Computed values

r2SCAN on HSE06 geometries predicts that carbon at the oxygen position next to carbon at the oxygen position in monoclinic ZrO2 (charge -1, spin 1/2, on the O site with 4 Zr at a mean 2.21 Å and the O site with 3 Zr at a mean 2.09 Å, about C1 symmetry, nucleus: Zr with 5 O at 2.04 to 2.51 Å and 2 C at 2.14 to 2.18 Å, 2.18 Å from the atom with the most spin) (remark: not checked against measurements; this charge is never the stable one) has a quadrupole interaction constant eQV_zz/h for zirconium-91 of -59.7 MHz.